First-principles data

Within GGA-PBEsol, Al2NP (No. 160) (+2.4% biaxial strain in the (0001) plane) (remark: without LO-TO splitting) is found to have a highest Γ-point phonon frequency of 641 1/cm.